DFT results

Q: What does DFT (PBEsol) give for ordered Ge0.75Sn0.25 (C2/m) (sheared by +1.5% between the [001] and [010] axes)?
A: The mean nearest-neighbour distance is 2.507 angstrom, the minimum first-shell coordination distance d_min of Ge is 2.440 angstrom and the longest Ge–X distance (X = first-shell neighbor) is 2.623 angstrom.

Task: estimate the r2SCAN meta-GGA result for IrAl3 (R-3m).
Answer: V/N 15.1 A^3/atom